r2SCAN gives orthorhombic Fe<sub>2</sub>Rh<sub>5</sub>Si (space group Pbam, No. 55) a highest magnetic moment on any atom of 3.41 Bohr magnetons, a μ_0M_s of 1.08 T, a modulus of the electron spin polarization P(E<sub>F</sub>) of 11 % and a min(E<sub>non</sub>-FM) − E<sub>FM</sub> of 66 meV per magnetic atom.